the reaction N2H4* → NH2NH* + H* on Ru(0001) precovered with 11.8 F per nm², 1.02 nm² cell | harmonic transition-state theory on rev-vdW-DF2 (remark: this method missed its lab check on clean surfaces' barriers; the barrier may be too high, as the path starts above the reactants' lowest state) | 200 °C forward rate constant, log10(k/s⁻¹) -9.4 | 300 °C forward rate constant, log10(k/s⁻¹) -5.4 | 400 °C forward rate constant, log10(k/s⁻¹) -2.5 | log10 of the reverse rate constant in s⁻¹ at 300 °C, per site at unit coverages 2.3
*SiCl3F → *SiCl2F + *Cl on the Si/Ti-terminated Ti5Si3(0001) facet | harmonic transition-state theory on rev-vdW-DF2 (remark: this method missed its lab check on barriers; the program warned about an electronic state; the barrier may be too low, as DFT didn't follow the whole path) | 200 °C forward rate constant, log10(k/s⁻¹) 12.3 | 300 °C forward rate constant, log10(k/s⁻¹) 12.3 | 400 °C forward rate constant, log10(k/s⁻¹) 12.3 | log10 of the reverse rate constant in s⁻¹ at 300 °C, per site at unit coverages -4.9 | log10 of the reactive sticking probability at 300 °C 0.0
reaction Rh(EtCp)(cod)* + O* → Rh(cyclo[CH2CH2CHCHCH2CHCHCH])(EtCp)* + OH* on Rh(211) precovered with 7.9 O per nm², 1.78 nm² cell, cod: 1,5-cyclooctadiene | harmonic transition-state theory on rev-vdW-DF2 (remark: this method missed its lab check on clean surfaces' barriers; the layer rearranges into a higher form than its reference, and a lower one may exist; may be too fast, as any rise to the separated fragments isn't counted) | base-10 logarithm of the per-site forward rate constant in s⁻¹ at 200 °C and unit coverages 0.8 | base-10 logarithm of the per-site forward rate constant in s⁻¹ at 300 °C and unit coverages 2.8 | base-10 logarithm of the per-site forward rate constant in s⁻¹ at 400 °C and unit coverages 4.2
Ir(acac)(CO)2* → Ir(CO)2* + acac* on Ir(211) with 7.7 NH nm⁻² preadsorbed, 1.82 nm² cell, acac: acetylacetonate | harmonic transition-state theory on rev-vdW-DF2 (remark: this method missed its lab check on clean surfaces' barriers; it may split as it lands; may be too fast, as any rise to the separated fragments isn't counted) | 200 °C forward rate constant, log10(k/s⁻¹) 9.5 | 300 °C forward rate constant, log10(k/s⁻¹) 10.1 | 400 °C forward rate constant, log10(k/s⁻¹) 10.6
the reaction HfCp2* → Hf(cyclo[CCHCHCHCH])(Cp)* + H* on Hf/N-terminated HfN(100) | harmonic transition-state theory on RPBE//rev-vdW-DF2 | 200 °C forward rate constant, log10(k/s⁻¹) 3.8 | 300 °C forward rate constant, log10(k/s⁻¹) 5.4 | 400 °C forward rate constant, log10(k/s⁻¹) 6.5 | log10 of the reverse rate constant in s⁻¹ at 300 °C, per site at unit coverages -2.6
elementary reaction cyclo[CH2CH2CH2CH2CH2]_ads → cyclo[CH2CH2CH2CH2CH]_ads + H_ads over Mo/Si-terminated tetragonal-phase MoSi2(110) | harmonic transition-state theory on rev-vdW-DF2 (remark: this method missed its lab check on barriers) | 200 °C forward rate constant, log10(k/s⁻¹) 3.1 | 300 °C forward rate constant, log10(k/s⁻¹) 4.7 | 400 °C forward rate constant, log10(k/s⁻¹) 5.8 | log10 of the reverse rate constant in s⁻¹ at 300 °C, per site at unit coverages 7.1 | log10 of the reactive sticking probability at 300 °C -6.1
surface reaction HCOOH_ads → COOH_ads + H_ads on Mo(110) with 1.7 × 10¹⁴ cm⁻² of preadsorbed (CH3)3CN, in-plane cell area 1.75 nm² | harmonic transition-state theory on r²SCAN+rVV10//rev-vdW-DF2 (remark: the same calculation in rev-vdW-DF2 missed its lab check on clean surfaces' barriers) | 200 °C forward rate constant, log10(k/s⁻¹) 11.1 | 300 °C forward rate constant, log10(k/s⁻¹) 11.6 | 400 °C forward rate constant, log10(k/s⁻¹) 11.9 | log10 of the reverse rate constant in s⁻¹ at 300 °C, per site at unit coverages 4.8
reaction Al(CH3CH(CH2)CH3)2(N(CH3)2)* → Al(CH3CH(CH2)CH3)2* + N(CH3)2* on Al-terminated D023-ZrAl3(110) | harmonic transition-state theory on rev-vdW-DF2 (remark: this method missed its lab check on barriers) | 200 °C forward rate constant, log10(k/s⁻¹) 7.8 | 300 °C forward rate constant, log10(k/s⁻¹) 8.7 | 400 °C forward rate constant, log10(k/s⁻¹) 9.4 | log10 of the reverse rate constant in s⁻¹ at 300 °C, per site at unit coverages 4.9 | log10 of the reactive sticking probability at 300 °C 0.0
HCl* → Cl* + H* on Al-terminated Al3Ti(110) with 11.4 Cl/nm² preadsorbed, in-plane cell area 1.4 nm² | harmonic transition-state theory on rev-vdW-DF2 (remark: this method missed its lab check on clean surfaces' barriers; the surface itself rearranges; the layer rearranges into a lower form than its reference; an adsorbed state may be short-lived; the layer has a lower arrangement that the search missed; counts from the reactant's rearranged layer; the top may be too high, as its layer is in a higher form than the reactant's; may include a further rebuilding of the surface) | 200 °C forward rate constant, log10(k/s⁻¹) 6.7 | 300 °C forward rate constant, log10(k/s⁻¹) 7.5 | 400 °C forward rate constant, log10(k/s⁻¹) 8.0 | log10 of the reverse rate constant in s⁻¹ at 300 °C, per site at unit coverages 3.1
the reaction CHCCHCHCHC* → CCHCHCHC* + CH* on Pt(111) | harmonic transition-state theory on RPBE//rev-vdW-DF2 | 200 °C forward rate constant, log10(k/s⁻¹) 0.9 | 300 °C forward rate constant, log10(k/s⁻¹) 3.1 | 400 °C forward rate constant, log10(k/s⁻¹) 4.6 | log10 of the reverse rate constant in s⁻¹ at 300 °C, per site at unit coverages -1.0
the reaction Sc(cyclo[CCHCHCHCH])(Me-amd)(Cp)* → Sc(Me-amd)(Cp)* + cyclo[CCHCHCHCH]* on Al/Sc-terminated Al3Sc(111), Me-amd: N,N'-dimethylacetamidinate | harmonic transition-state theory on RPBE//rev-vdW-DF2 (remark: an adsorbate's ring lies on the surface, and has nearly left its metal) | 200 °C forward rate constant, log10(k/s⁻¹) 7.1 | 300 °C forward rate constant, log10(k/s⁻¹) 8.0 | 400 °C forward rate constant, log10(k/s⁻¹) 8.6
dissociation of adsorbed SiH3N(CH3)2 into adsorbed N(CH3)2 and SiH3 on the Ni/Si-terminated NiSi(111) surface bearing 2.6 PF3 per nm², in-plane cell area 1.16 nm² | harmonic transition-state theory on RPBE//rev-vdW-DF2 (remark: the layer rearranges into a higher form than its reference, and a lower one may exist; an adsorbed state may be short-lived; the saddle has no imaginary mode on a rigid slab; may be too fast, as any rise to the separated fragments isn't counted; the reactant is unbound in this method, so this means little) | 200 °C forward rate constant, log10(k/s⁻¹) 12.4 | 300 °C forward rate constant, log10(k/s⁻¹) 12.6 | 400 °C forward rate constant, log10(k/s⁻¹) 12.6
the reaction C2H5* → CH3* + CH2* on Al-terminated Ni2Al3(10-11) | harmonic transition-state theory on r²SCAN+rVV10//rev-vdW-DF2 (remark: the same calculation in rev-vdW-DF2 missed its lab check on barriers) | 200 °C forward rate constant, log10(k/s⁻¹) -7.7 | 300 °C forward rate constant, log10(k/s⁻¹) -4.0 | 400 °C forward rate constant, log10(k/s⁻¹) -1.4 | log10 of the reverse rate constant in s⁻¹ at 300 °C, per site at unit coverages -8.9
RhCl(CO)2* → Rh(CO)2* + Cl* on H-precovered Al/Rh-terminated RhAl(110) (11.9 H/nm²), in-plane cell area 1.01 nm² | harmonic transition-state theory on rev-vdW-DF2 (remark: this method missed its lab check on clean surfaces' barriers; the barrier may be too high, as the path starts above the reactants' lowest state; the saddle has no imaginary mode on a rigid slab; may be too fast, as any rise to the separated fragments isn't counted) | 200 °C forward rate constant, log10(k/s⁻¹) 6.5 | 300 °C forward rate constant, log10(k/s⁻¹) 7.7 | 400 °C forward rate constant, log10(k/s⁻¹) 8.6 | base-10 logarithm of the reaction probability per incident gas molecule at 300 °C, if not blocked by the layer 0.0
the reaction H2* → 2 H* on Si-terminated tetragonal WSi2(112) precovered with 12.1 Si per nm², 1.24 nm² cell | harmonic transition-state theory on optB88-vdW//rev-vdW-DF2 (remark: the same calculation in rev-vdW-DF2 missed its lab check on clean surfaces' barriers; the surface itself rearranges) | 200 °C forward rate constant, log10(k/s⁻¹) 0.4 | 300 °C forward rate constant, log10(k/s⁻¹) 2.0 | 400 °C forward rate constant, log10(k/s⁻¹) 3.1 | log10 of the reverse rate constant in s⁻¹ at 300 °C, per site at unit coverages 1.0 | log10 of the reactive sticking probability at 300 °C -9.5
the reaction TiCpCl3* → TiCl3* + (Cp)* on Si-terminated C54-TiSi2(111) precovered with 13.9 H per nm², 1.36 nm² cell | harmonic transition-state theory on RPBE//rev-vdW-DF2 (remark: the surface itself rearranges; may include a further rebuilding of the surface; the path may rise further; a lower path may have been missed; only an estimate, as no saddle converged; may be too fast, as any rise to the separated fragments isn't counted; the reactant is unbound in this method, so this means little) | 200 °C forward rate constant, log10(k/s⁻¹) -11.8 | 300 °C forward rate constant, log10(k/s⁻¹) -7.7 | 400 °C forward rate constant, log10(k/s⁻¹) -4.8
the reaction Nb(CH3)3Cl2* + H* → Nb(CH3)3Cl* + HCl* on Si-terminated NbSi2(10-12) precovered with 9.8 H per nm², 1.53 nm² cell | harmonic transition-state theory on rev-vdW-DF2 (remark: this method missed its lab check on clean surfaces' barriers; the layer rearranges into a higher form than its reference, and a lower one may exist; the barrier may be too low, as DFT didn't follow the whole path; DFT didn't follow the whole path; may be too fast, as any rise to the separated fragments isn't counted) | base-10 logarithm of the per-site forward rate constant in s⁻¹ at 200 °C and unit coverages -4.2 | base-10 logarithm of the per-site forward rate constant in s⁻¹ at 300 °C and unit coverages -1.1 | base-10 logarithm of the per-site forward rate constant in s⁻¹ at 400 °C and unit coverages 1.1
cleavage of one Br atom from adsorbed SiBr3 to form SiBr2* and Br* on the Sc/Si termination of ScSi(010) (axes chosen so that c < a < b) | harmonic transition-state theory on r²SCAN+rVV10//rev-vdW-DF2 (remark: the same calculation in rev-vdW-DF2 missed its lab check on barriers; further bonds break past the saddle) | 200 °C forward rate constant, log10(k/s⁻¹) 12.0 | 300 °C forward rate constant, log10(k/s⁻¹) 12.0 | 400 °C forward rate constant, log10(k/s⁻¹) 12.1 | log10 of the reverse rate constant in s⁻¹ at 300 °C, per site at unit coverages -0.7
bond-breaking step CHCHCHCHCCHCH* → CHCHCHCHC* + C2H2* on η2-CuAl(001) (b < c < a) terminated in Al/Cu | harmonic transition-state theory on optB88-vdW//rev-vdW-DF2 (remark: the same calculation in rev-vdW-DF2 missed its lab check on barriers; the surface itself rearranges; only an estimate, as no saddle converged) | 200 °C forward rate constant, log10(k/s⁻¹) -6.3 | 300 °C forward rate constant, log10(k/s⁻¹) -2.9 | 400 °C forward rate constant, log10(k/s⁻¹) -0.4 | log10 of the reverse rate constant in s⁻¹ at 300 °C, per site at unit coverages -1.4
the reaction SiH3F* → SiH3* + F* on Si-terminated HfSi(210) (axes b < c < a) | harmonic transition-state theory on rev-vdW-DF2 (remark: this method missed its lab check on barriers) | 200 °C forward rate constant, log10(k/s⁻¹) 7.7 | 300 °C forward rate constant, log10(k/s⁻¹) 8.6 | 400 °C forward rate constant, log10(k/s⁻¹) 9.2 | log10 of the reverse rate constant in s⁻¹ at 300 °C, per site at unit coverages 5.6 | log10 of the reactive sticking probability at 300 °C 0.0
Ni(CH3)Cl(a) → NiCl(a) + CH3(a) on the nickel (111) surface | harmonic transition-state theory on rev-vdW-DF2 (remark: this method missed its lab check on barriers) | 200 °C forward rate constant, log10(k/s⁻¹) 8.1 | 300 °C forward rate constant, log10(k/s⁻¹) 8.9 | 400 °C forward rate constant, log10(k/s⁻¹) 9.4 | log10 of the reverse rate constant in s⁻¹ at 300 °C, per site at unit coverages 10.3
Co(CH2CHCH2)(CO)3* → Co(CH2CHCH)(CO)3* + H* on the Si-terminated CoSi2(111) surface with 2.7 N(CH3)2/nm² preadsorbed, in-plane cell area 1.49 nm² | harmonic transition-state theory on RPBE//rev-vdW-DF2 (remark: may be too fast, as any rise to the separated fragments isn't counted; the reactant is unbound in this method, so this means little) | 200 °C forward rate constant, log10(k/s⁻¹) 2.2 | 300 °C forward rate constant, log10(k/s⁻¹) 3.9 | 400 °C forward rate constant, log10(k/s⁻¹) 5.1
reaction Cu(Me-amd)* + H* → Cu* + HMe-amd* on Al/Cu-terminated θ-CuAl2(101), HMe-amd: N,N'-dimethylacetamidine, Me-amd: N,N'-dimethylacetamidinate | harmonic transition-state theory on rev-vdW-DF2 (remark: this method missed its lab check on barriers) | base-10 logarithm of the per-site forward rate constant in s⁻¹ at 200 °C and unit coverages -0.6 | base-10 logarithm of the per-site forward rate constant in s⁻¹ at 300 °C and unit coverages 1.8 | base-10 logarithm of the per-site forward rate constant in s⁻¹ at 400 °C and unit coverages 3.5 | log10 of the reverse rate constant in s⁻¹ at 300 °C, per site at unit coverages 7.2
CoH(ad) + H(ad) → Co(ad) + H2(ad) on Co(0001) | harmonic transition-state theory on optB88-vdW//rev-vdW-DF2 (remark: the same calculation in rev-vdW-DF2 missed its lab check on barriers; the saddle is only one stage's, and another may be higher; DFT didn't follow the whole path) | base-10 logarithm of the per-site forward rate constant in s⁻¹ at 200 °C and unit coverages 4.3 | base-10 logarithm of the per-site forward rate constant in s⁻¹ at 300 °C and unit coverages 6.0 | base-10 logarithm of the per-site forward rate constant in s⁻¹ at 400 °C and unit coverages 7.2 | log10 of the reverse rate constant in s⁻¹ at 300 °C, per site at unit coverages 9.7